First-principles data

With PBE+D4, we obtain for 4H-SiC an enthalpy of formation of -0.33 eV atom⁻¹. When it is measured, the formation enthalpy is -66.6 kJ/mol (4H).
With rev-vdW-DF2, we obtain for ordered Ge0.75Si0.25 in P-4m2 (+1% strain applied along the [001] axis) an atomic volume of 23.1 A^3/atom.